Br2Cs2ORb2 in I4/mmm was studied in DFT-PBEsol, where its ΔH_mix relative to Rb4OBr2 (I4/mmm) and Cs4OBr2 (I4/mmm) equals -28.45 meV/atom.